Simulation summary

MgS2O7 (P21)
functional: DD-r²SCANH
theoretical energy band gap: 11.00 eV